Simulation summary

Task: estimate the r2SCAN+rVV10 result for the reaction Hf-O + HBr → Hf-Br + H-O of one molecule with one Hf-O bond in Hf2Si2O5N2 glass (single representative site, d(Hf–O) = 2.09 Å, attacked Hf coordination: 5 O + 2 N, leaving O coordination: 3 Hf, ∠Hf–O–Hf = 99° and 132° to the breaking bond) (remark: this method missed its lab check on reaction energies; a learned potential made the glass; other bonds change too; the search is unsure in glasses with a metal; the molecule splits at another bond first; the attacked bond doesn't fully break).
Answer: ΔG_rxn (25 °C, each gas at 1 bar) 2.38 eV, ΔG_rxn (400 °C, each gas at 1 bar) 3.03 eV and ΔG_rxn (900 °C, each gas at 1 bar) 3.86 eV

Task: estimate the r2SCAN+rVV10 result for the reaction La-O + NH3 → La-NH2 + H-O of one molecule with one La-O bond in La2Si2O7 glass (at a representative 2.64 Å La–O bond, with the attacked La coordinated by 8 O, and the leaving O by 1 Si and 3 La at 94°, 98° and 113° to that bond) (remark: this method missed its lab check on reaction energies; a learned potential made the glass; other bonds change too; the search is unsure in glasses with a metal; the attacked bond doesn't fully break).
Answer: ΔG_rxn (25 °C, each gas at 1 bar) 1.57 eV, ΔG_rxn (400 °C, each gas at 1 bar) 2.21 eV and ΔG_rxn (900 °C, each gas at 1 bar) 3.02 eV

Task: estimate the r2SCAN+rVV10 result for the reaction Si-O + HF → Si-F + H-O of one molecule with one Si-O bond in Y2Si2O7 glass (at one 1.64 Å bond of the attacked SiO4 unit, selected for low transition-state energy, the leaving O bound to 1 Si and 2 Y at 106° and 147° from the bond) (remark: this method missed its lab check on reaction energies; a learned potential made the glass; other bonds change too; the search is unsure in glasses with a metal; the molecule splits at another bond first).
Answer: ΔG_rxn (25 °C, each gas at 1 bar) -0.05 eV, ΔG_rxn (400 °C, each gas at 1 bar) 0.53 eV and ΔG_rxn (900 °C, each gas at 1 bar) 1.28 eV

Task: estimate the r2SCAN+rVV10 result for the reaction Si-OH + CH3OH → Si-OCH3 + H2O of one molecule with one Si-OH bond in Si36O75H6 model of amorphous SiO2 with a 1:6 OH-to-Si ratio (at one typical 1.61 Å bond of the attacked SiO4 unit, leaving O attached to 1 H and 1 Si, its other bond at 123° to this one) (remark: this method missed its lab check on reaction energies; the glass is a bond-switching model).
Answer: G(products) − G(reactants) at 25 °C with the by-product in the gas phase and each gas at 1 bar 0.09 eV, G(products) − G(reactants) at 400 °C with the by-product in the gas phase and each gas at 1 bar 0.14 eV and G(products) − G(reactants) at 900 °C with the by-product in the gas phase and each gas at 1 bar 0.19 eV

Task: estimate the r2SCAN+rVV10 result for the reaction In-O + CH3OH → In-OCH3 + H-O of one molecule with one In-O bond in In2O3 glass (one site picked for a low TS, d(In–O) = 2.23 Å, CN(attacked In) = 5 O, CN(leaving O) = 4 In, ∠In–O–In = 95°, 109°, 111° to the bond) (remark: this method missed its lab check on reaction energies; a learned potential made the glass; other bonds change too; the search is unsure in glasses with a metal; the molecule falls apart with no barrier; includes a lasting rearrangement of the glass).
Answer: ΔG_rxn (25 °C, each gas at 1 bar) 2.22 eV, ΔG_rxn (400 °C, each gas at 1 bar) 3.02 eV and ΔG_rxn (900 °C, each gas at 1 bar) 4.04 eV

Task: estimate the r2SCAN+rVV10 result for the reaction Ge-Se + HF → Ge-F + H-Se of one molecule with one Ge-Se bond in GeSe2 glass (a single typical 2.41 Å bond between the attacked Ge (bound to 4 Se) and the leaving Se (bound to 2 Ge, bond angle 103°)) (remark: this method missed its lab check on reaction energies; a learned potential made the glass; includes a lasting rearrangement of the glass).
Answer: ΔG_rxn (25 °C, each gas at 1 bar) 0.78 eV, ΔG_rxn (400 °C, each gas at 1 bar) 1.31 eV and ΔG_rxn (900 °C, each gas at 1 bar) 1.99 eV

Task: estimate the r2SCAN+rVV10 result for the reaction Si-H + H2 → Si-H + H2 of one molecule with one Si-H bond in Si-rich hydrogenated amorphous silicon nitride (a-SiN:H, 13 at.% H, Si52N56H16 supercell) (at one 1.5 Å bond picked for a low transition state, with the attacked Si bonded to 1 H, 1 N and 2 Si, and the leaving H to 1 Si) (remark: this method missed its lab check on reaction energies; the glass is a bond-switching model; an exchange, so it measures only a rearrangement of the glass; the search may have missed a lower form).
Answer: G(products) − G(reactants) at 25 °C with the by-product in the gas phase and each gas at 1 bar 0.00 eV, G(products) − G(reactants) at 400 °C with the by-product in the gas phase and each gas at 1 bar 0.00 eV and G(products) − G(reactants) at 900 °C with the by-product in the gas phase and each gas at 1 bar 0.00 eV

Task: estimate the r2SCAN+rVV10 result for the reaction Y-O + HCl → Y-Cl + H-O of one molecule with one Y-O bond in Y2O3 glass (single 2.32 Å bond picked for low TS energy, attacked Y 6-fold coordinated by O, leaving O 3-fold coordinated by Y with its other bonds at 96° and 131° to this one) (remark: this method missed its lab check on reaction energies; a learned potential made the glass; other bonds change too; the search is unsure in glasses with a metal; the molecule falls apart with no barrier).
Answer: ΔG_rxn (25 °C, each gas at 1 bar) -0.76 eV, ΔG_rxn (400 °C, each gas at 1 bar) -0.16 eV and ΔG_rxn (900 °C, each gas at 1 bar) 0.61 eV

Task: estimate the r2SCAN+rVV10 result for the reaction Hf-O + H2S → Hf-SH + H-O of one molecule with one Hf-O bond in HfSiO4 glass (attack at Hf in 6-fold O coordination, leaving O attached to 1 Si and 1 Hf with a bond angle of 164°, at one 2 Å bond selected for a low-energy TS) (remark: this method missed its lab check on reaction energies; a learned potential made the glass; other bonds change too; the search is unsure in glasses with a metal; the attacked bond doesn't fully break).
Answer: ΔG_rxn (25 °C, each gas at 1 bar) 0.01 eV, ΔG_rxn (400 °C, each gas at 1 bar) 0.64 eV and ΔG_rxn (900 °C, each gas at 1 bar) 1.45 eV

Q: What does r2SCAN+rVV10 give for the reaction Al-O + H2 → Al-H + H-O of one molecule with one Al-O bond in amorphous Zr2Al2O7 (at one 1.81 Å bond picked for a low transition state, with the attacked Al bonded to 5 O, and the leaving O to 1 Al and 2 Zr at angles of 101° and 125° to the bond) (remark: this method missed its lab check on reaction energies; a learned potential made the glass; other bonds change too; the search is unsure in glasses with a metal; the attacked bond doesn't fully break)?
A: The ΔG_rxn (25 °C, each gas at 1 bar) is 1.54 eV, the ΔG_rxn (400 °C, each gas at 1 bar) is 2.05 eV and the ΔG_rxn (900 °C, each gas at 1 bar) is 2.73 eV.

Task: estimate the r2SCAN+rVV10 result for the reaction B-N + H2S → B-SH + H-N of one molecule with one B-N bond in amorphous sp²-BN (scission of a representative 1.42 Å bond, with 3 N around the attacked boron and 3 B around the leaving nitrogen, whose other bonds lie 102° and 115° from it) (remark: this method missed its lab check on reaction energies; the glass is a bond-switching model; the attacked bond doesn't fully break).
Answer: ΔG_rxn (25 °C, each gas at 1 bar) 1.44 eV, ΔG_rxn (400 °C, each gas at 1 bar) 2.12 eV and ΔG_rxn (900 °C, each gas at 1 bar) 2.99 eV

Q: What does r2SCAN+rVV10 give for the reaction Si-O + HCl → Si-Cl + H-O of one molecule with one Si-O bond in amorphous SiO2 of low density (at one 1.64 Å bond picked for a low product, with the attacked Si bonded to 4 O, and the leaving O to 2 Si at an angle of 134° to the bond) (remark: this method missed its lab check on reaction energies; the glass is a bond-switching model)?
A: The ΔG_rxn (25 °C, each gas at 1 bar) is 0.29 eV, the ΔG_rxn (400 °C, each gas at 1 bar) is 0.84 eV and the ΔG_rxn (900 °C, each gas at 1 bar) is 1.54 eV.

Task: estimate the r2SCAN+rVV10 result for the reaction Ta-N + H2 → Ta-H + H-N of one molecule with one Ta-N bond in Ta3N5 glass (one site picked for a low TS, d(Ta–N) = 2.2 Å, CN(attacked Ta) = 6 N, CN(leaving N) = 4 Ta, ∠Ta–N–Ta = 96°, 98°, 160° to the bond) (remark: this method missed its lab check on reaction energies; a learned potential made the glass; other bonds change too; the search is unsure in glasses with a metal; the attacked bond doesn't fully break).
Answer: ΔG_rxn (25 °C, each gas at 1 bar) 0.49 eV, ΔG_rxn (400 °C, each gas at 1 bar) 1.00 eV and ΔG_rxn (900 °C, each gas at 1 bar) 1.70 eV